Simulation summary

GW (G₀W₀@r²SCAN) run on C5H4P2O3Se2 (P-1, No. 2), at 2 GPa finished: computed band gap = 3.14 eV